First-principles data

Within r2SCAN+U, BaSr$_7$Mn$_3$Ti$_5$O$_{24}$ (Cm) is found to have a per-atom electron population of the occupied O(2p) states of 5.1 and an oxygen 2p band centre (filled states only, valence band top at zero) of -2.33 eV.
Within r²SCAN, MgRhZn$_4$ (F$\bar{4}$3m) is found to have a per-atom electron population of the occupied Rh(4d) states of 8.9, a mean energy of the filled rhodium 4d states measured from the Fermi level of -1.73 eV, a per-atom electron population of the occupied Zn(3d) states of 10 and a mean energy of the filled zinc 3d states measured from the Fermi level of -7.60 eV.
Within r2SCAN+U, SrCuZn(PO4)2 (P-1) is found to have a per-atom electron population of the occupied O(2p) states of 5.1 and an oxygen 2p band centre (filled states only, valence band top at zero) of -2.91 eV.
Within r²SCAN, TaNi$_6$In (P4/mmm) is found to have a per-atom electron population of the occupied Ta(5d) states of 4.1, a mean energy of the filled tantalum 5d states measured from the Fermi level of -3.63 eV, a per-atom electron population of the occupied Ni(3d) states of 8.9, a mean energy of the filled nickel 3d states measured from the Fermi level of -2.07 eV, a per-atom electron population of the occupied In(5s) states of 1.3 and a mean energy of the filled indium 5s states measured from the Fermi level of -6.83 eV.